We ran DFT (r2SCAN) on the (001) surface of Cu2HgGeSeS3 [Cm] (remark: may be polar) and found that its E<sub>surf</sub> is 0.79 J/m². When the (312) surface of Ti6IrGa [Pm-3] is calculated with DFT (r2SCAN), the E<sub>surf</sub> is 2.08 J/m². When a (0001)-oriented surface of rhombohedral rubidium potassium gold phosphide (RbK₂Au₃P₂) [R3̄m] is calculated with r2SCAN+rVV10, the E<sub>surf</sub> is 0.41 J/m². We ran DFT (r2SCAN) on the (105) surface of Ru5ZnSi4 [P4/mmm] and found that its E<sub>surf</sub> is 2.02 J/m². We ran r2SCAN+rVV10 on cubic K<sub>3</sub>TaTe<sub>4</sub>(111) surface [I-43m] and found that its E<sub>surf</sub> is 0.36 J/m². When the (210) surface of Cr3GeN [P-421m] is calculated with DFT (r2SCAN), the E<sub>surf</sub> is 1.52 J/m². When orthorhombic NaLa(CO<sub>3</sub>)<sub>2</sub>(112) surface [Pmc2<sub>1</sub>] is calculated with r2SCAN+rVV10, the E<sub>surf</sub> is 0.72 J/m². We ran DFT (r2SCAN) on antifluorite Mg<sub>2</sub>Si(110) surface and found that its E<sub>surf</sub> is 0.86 J/m². We ran r2SCAN+rVV10 on tetragonal CuCd<sub>2</sub>InSe<sub>4</sub>(001) surface [I-42m] and found that its E<sub>surf</sub> is 0.63 J/m². We ran DFT (r2SCAN) on cubic Rh<sub>2</sub>As(210) surface [Fm-3m] and found that its E<sub>surf</sub> is 1.77 J/m². When monoclinic SiPN<sub>3</sub>(10-1) surface [P2<sub>1</sub>] is calculated with DFT (r2SCAN), the E<sub>surf</sub> is 1.40 J/m². When tetragonal Cu<sub>8</sub>Ag(110) surface [I4/mmm] is calculated with DFT (r2SCAN), the E<sub>surf</sub> is 1.48 J/m². When the (150) surface of La2GdO3 [Immm] is calculated with DFT (r2SCAN), the E<sub>surf</sub> is 0.93 J/m². When monoclinic C<sub>7</sub>H<sub>4</sub>OClF(010) surface [P2<sub>1</sub>/c] is calculated with r2SCAN+rVV10, the E<sub>surf</sub> is 0.19 J/m². When tetragonal MnIn<sub>3</sub>(212) surface [P4<sub>2</sub>/mnm] is calculated with DFT (r2SCAN), the E<sub>surf</sub> is 0.67 J/m². When the (122) surface of Ti3Mo3B4 [Amm2] is calculated with DFT (r2SCAN), the E<sub>surf</sub> is 3.06 J/m².